Simulation summary

| compound | case | method | remark | E_rel of the parent crystal (reference: bulk monoclinic P21/c) [meV per cation] |
|---|---|---|---|---|
| a free-standing (101) film of 5 cation layers cut from polar orthorhombic (Pca21) HfO2 | polar axis c, bare | r2SCAN on r2SCAN+rVV10 geometries | not checked against measurements | 61.7 |
| slab model of the orthorhombic Pca21 ZrO2 (011) surface (free-standing, 8 cation layers) | polar axis c, with 2 × (F⁻ added on the positive face and O replaced by F on the negative face) per 38 Å² cell | HSE06 on r2SCAN+rVV10 geometries | not checked against measurements | 62.7 |
| a free-standing (001) film of 6 cation layers cut from polar orthorhombic (Pca21) Hf0.5Zr0.5O2 | polar axis c, Hf and Zr in alternate planes, in-plane lattice relaxed, with areas as cut, bare, faces named by its polarization as cut | one-shot HSE06 on r2SCAN+rVV10 orbitals and geometries | not checked against measurements | 66.7 |